Calculated properties

| Formula | Symmetry | Case | Functional | Remark | Result |
|---|---|---|---|---|---|
| sulvanite Cu3VS4 | - | - | r2SCAN | signs depend on the cell's orientation | d14 coefficient for second-harmonic generation -3.74 pm/V |
| Al8SbAs7 | F-43m | - | r2SCAN | - | ⟨ħω_LO⟩ 48 meV |
| Sm2MgGe2 | P4/mbm | - | r2SCAN | without LO-TO splitting | maximum zone-center phonon frequency (no LO-TO splitting) 235 cm^-1 |
| Al2CrO5 | C2/c | at T = 300 K | r2SCAN+U | - | frequency ω at which the normalized cumulative κ_L reaches 50% 117 cm^-1; frequency ω at which the normalized cumulative κ_L reaches 90% 306 cm^-1 |
| SrCu3Sn4O12 | Im-3 | at 600 K | r2SCAN | - | lattice thermal conductivity 6.2 W m⁻¹ K⁻¹; κ_lat without phonon-isotope scattering 6.7 W m⁻¹ K⁻¹; lattice thermal conductivity at a grain size of 100 nm 4.6 W m⁻¹ K⁻¹; lattice component of thermal diffusivity 1.8 mm²/s; C_V/V 3.39 MJ/(m³ K); anharmonic phonon linewidth as a percentage of phonon frequency (weighted by heat capacity) 2.4 |
| InGa7N8 | Cm | - | r2SCAN | - | thermal expansion contribution to the band gap temperature coefficient at 300 K -0.08 meV/K; implicit (lattice dilation) part of the zero-point bandgap correction -44 meV; band gap shift at 300 K due to zero-point and thermal lattice expansion -55 meV |
| La2W3O12 | C2/c | conduction-band electrons | HSE06 with spin–orbit coupling | - | highest power factor normalised by the relaxation time at 300 K 4.7 ×10¹⁰ W/(m K² s); highest power factor normalised by the relaxation time at 600 K 7.6 ×10¹⁰ W/(m K² s); highest power factor normalised by the relaxation time at 900 K 8.2 ×10¹⁰ W/(m K² s) |
| 3R-ZrCl2 | - | - | r2SCAN with spin–orbit coupling | The undoped crystal's own electrons and holes change the coefficient by 10 μV/K or more up to 10¹⁸ per cm³ at 900 K, and the second set's often at heavier doping and lower temperature too. Those values hang on the gap, and on giving electrons and holes the same relaxation time. r2SCAN usually makes a gap too narrow. HSE06 gives these bands a gap of 1.36 eV | undoped Seebeck coefficient at 600 K in the density-of-states scattering model 400 uV/K; undoped Seebeck coefficient at 900 K in the density-of-states scattering model 327 uV/K |